Calculated properties

orthorhombic YAlB (Cmcm) by HSE06 => calculated E_gap 0.00 eV
trigonal HfTiSi₂C₄ (P3m1) by AM05 => conduction-band effective mass 0.56 m_e